Calculated properties

With r²SCAN, we obtain for intermetallic Ba2Pd3InGa4 (P-4m2, tetragonal) a distance between the nearest palladium and gallium atoms of 2.59 angstrom, a distance between the nearest indium and gallium atoms of 2.72 angstrom and a distance between the nearest barium and gallium atoms of 3.44 angstrom.
With r²SCAN, we obtain for Pa2ZnSi3 (protactinium zinc silicide) (P-6m2, hexagonal) a first-neighbor distance r(Si–Si) of 2.34 angstrom, a distance between the nearest zinc and silicon atoms of 2.34 angstrom and a distance between the nearest protactinium and silicon atoms of 3.00 angstrom.
With r2SCAN+rVV10, we obtain for Cs5RbI6 (C2/m) a distance between the nearest rubidium and iodine atoms of 3.71 angstrom and a distance between the nearest cesium and iodine atoms of 3.81 angstrom.
With r²SCAN, we obtain for intermetallic Ti4Co2Pt3 (P-3m1, trigonal) a distance between the nearest titanium and platinum atoms of 2.48 angstrom and a distance between the nearest titanium and cobalt atoms of 2.65 angstrom.
With r²SCAN, we obtain for intermetallic LaAu3Al2 (Cmmm, orthorhombic) a distance between the nearest gold and aluminum atoms of 2.69 angstrom and a distance between the nearest lanthanum and gold atoms of 3.14 angstrom.
With r²SCAN, we obtain for Ce8TiS17 (cerium titanium sulfide) (C2/m, monoclinic) a distance between the nearest titanium and sulfur atoms of 2.37 angstrom and a distance between the nearest cerium and sulfur atoms of 2.77 angstrom.
Calculations on Mn2Pd6B (manganese palladium boride) (Fm-3m, cubic) with r²SCAN yield a distance between the nearest palladium and boron atoms of 2.05 angstrom and a distance between the nearest manganese and palladium atoms of 2.83 angstrom.
Calculations on CuCoS4 (copper cobalt sulfide) (P2_1/c, monoclinic) with r²SCAN yield a first-neighbor distance r(S–S) of 2.05 angstrom, a distance between the nearest cobalt and sulfur atoms of 2.30 angstrom and a distance between the nearest copper and sulfur atoms of 2.39 angstrom.
With r²SCAN, we obtain for intermetallic Sr8Ag2Zn (C2/m, monoclinic) a distance between the nearest strontium and silver atoms of 3.25 angstrom and a distance between the nearest strontium and zinc atoms of 3.39 angstrom.
With r2SCAN+rVV10, we obtain for K4CeSm3S8 (potassium cerium samarium sulfide) (R-3m, rhombohedral) a distance between the nearest samarium and sulfur atoms of 2.82 angstrom, a distance between the nearest cerium and sulfur atoms of 2.86 angstrom and a distance between the nearest potassium and sulfur atoms of 3.17 angstrom.
Calculations on intermetallic Sc5Zr (Amm2, orthorhombic) with r²SCAN yield a distance between the nearest scandium and zirconium atoms of 3.22 angstrom and a first-neighbor distance r(Sc–Sc) of 3.23 angstrom.
With r²SCAN, we obtain for MgPd6In8 (R-3) a distance between the nearest palladium and indium atoms of 2.74 angstrom and a distance between the nearest magnesium and palladium atoms of 2.75 angstrom.
With r²SCAN, we obtain for intermetallic BaMg9Ga3 (C2/m, monoclinic) a distance between the nearest magnesium and gallium atoms of 2.86 angstrom, a first-neighbor distance r(Mg–Mg) of 2.96 angstrom and a distance between the nearest barium and magnesium atoms of 3.56 angstrom.
Calculations on PtCrSe4 (platinum chromium selenide) (C2/m, monoclinic) with r2SCAN+rVV10 yield a distance between the nearest chromium and selenium atoms of 2.51 angstrom and a distance between the nearest platinum and selenium atoms of 2.51 angstrom.
With r²SCAN, we obtain for Fe2PdAl2B2 (iron palladium aluminum boride) (Cmmm, orthorhombic) a first-neighbor distance r(B–B) of 1.75 angstrom, a distance between the nearest iron and boron atoms of 2.15 angstrom, a distance between the nearest aluminum and boron atoms of 2.26 angstrom and a distance between the nearest palladium and aluminum atoms of 2.62 angstrom.
With r²SCAN, we obtain for KUSiO5(OH) (P2_1, monoclinic) a distance between the nearest hydrogen and oxygen atoms of 0.97 angstrom, a distance between the nearest silicon and oxygen atoms of 1.61 angstrom, a distance between the nearest uranium and oxygen atoms of 1.82 angstrom and a distance between the nearest potassium and oxygen atoms of 2.82 angstrom.
With r²SCAN, we obtain for MgNiIr2B (magnesium nickel iridium boride) (P4/mmm, tetragonal) a distance between the nearest nickel and boron atoms of 1.93 angstrom, a distance between the nearest iridium and boron atoms of 2.04 angstrom and a distance between the nearest magnesium and iridium atoms of 2.81 angstrom.
With r2SCAN+rVV10, we obtain for C28H14Cl2N4 (P-1, triclinic) a distance between the nearest carbon and hydrogen atoms of 1.08 angstrom, a distance between the nearest carbon and nitrogen atoms of 1.17 angstrom, a first-neighbor distance r(C–C) of 1.36 angstrom and a distance between the nearest carbon and chlorine atoms of 1.72 angstrom.
Calculations on Cs2Li2ThTe4 (C2/m) with r2SCAN+rVV10 yield a distance between the nearest lithium and tellurium atoms of 2.77 angstrom, a distance between the nearest thorium and tellurium atoms of 3.12 angstrom and a distance between the nearest cesium and tellurium atoms of 3.84 angstrom.
Calculations on Sr2Zn4In3Al (P-4m2) with r²SCAN yield a distance between the nearest zinc and indium atoms of 2.66 angstrom, a distance between the nearest zinc and aluminum atoms of 2.71 angstrom and a distance between the nearest strontium and indium atoms of 3.44 angstrom.
With r²SCAN, we obtain for MnRhPt14 (Amm2) a first-neighbor distance r(Pt–Pt) of 2.74 angstrom, a distance between the nearest rhodium and platinum atoms of 2.74 angstrom and a distance between the nearest manganese and platinum atoms of 2.75 angstrom.
With r²SCAN, we obtain for intermetallic Sc4RuCu2In (R-3m, rhombohedral) a distance between the nearest scandium and ruthenium atoms of 2.65 angstrom, a distance between the nearest scandium and copper atoms of 2.78 angstrom and a distance between the nearest scandium and indium atoms of 2.95 angstrom.
Calculations on Co(SO4)2 (C2/m, monoclinic) with r2SCAN+U+rVV10 yield a distance between the nearest sulfur and oxygen atoms of 1.42 angstrom and a distance between the nearest cobalt and oxygen atoms of 1.88 angstrom.
Calculations on intermetallic Zr2NbCo2 (Immm, orthorhombic) with r²SCAN yield a distance between the nearest niobium and cobalt atoms of 2.39 angstrom and a distance between the nearest zirconium and cobalt atoms of 2.81 angstrom.
Calculations on intermetallic Zr6CoNi (Amm2, orthorhombic) with r²SCAN yield a distance between the nearest zirconium and cobalt atoms of 2.58 angstrom and a distance between the nearest zirconium and nickel atoms of 2.61 angstrom.
Calculations on KTlTiO3 (C2/c) with r²SCAN yield a distance between the nearest titanium and oxygen atoms of 1.79 angstrom, a distance between the nearest potassium and oxygen atoms of 2.63 angstrom and a distance between the nearest thallium and oxygen atoms of 2.76 angstrom.
With r2SCAN+rVV10, we obtain for CsPbAcSe3 (cesium lead actinium selenide) (P2_1/m, monoclinic) a distance between the nearest lead and selenium atoms of 2.74 angstrom, a distance between the nearest actinium and selenium atoms of 3.06 angstrom and a distance between the nearest cesium and selenium atoms of 3.61 angstrom.
Calculations on Rb7O2BrCl2 (Imm2, orthorhombic) with r2SCAN+rVV10 yield a distance between the nearest rubidium and oxygen atoms of 2.54 angstrom, a distance between the nearest rubidium and chlorine atoms of 3.22 angstrom and a distance between the nearest rubidium and bromine atoms of 3.45 angstrom.
With r2SCAN+rVV10, we obtain for YBi3Te6 (yttrium bismuth telluride) (P2_1/m, monoclinic) a distance between the nearest bismuth and tellurium atoms of 2.97 angstrom and a distance between the nearest yttrium and tellurium atoms of 3.15 angstrom.
Calculations on Zr4N3 (zirconium nitride) (C2/m, monoclinic) with r²SCAN yield a distance between the nearest zirconium and nitrogen atoms of 2.25 angstrom.
With r²SCAN, we obtain for Tl2Cu2HfS4 (thallium copper hafnium sulfide) (C2/m, monoclinic) a distance between the nearest copper and sulfur atoms of 2.29 angstrom, a distance between the nearest hafnium and sulfur atoms of 2.58 angstrom and a distance between the nearest thallium and sulfur atoms of 3.12 angstrom.
With r²SCAN, we obtain for intermetallic La6Mg2FeCo (R3m, rhombohedral) a distance between the nearest lanthanum and iron atoms of 2.46 angstrom, a distance between the nearest lanthanum and cobalt atoms of 2.69 angstrom and a distance between the nearest lanthanum and magnesium atoms of 3.77 angstrom.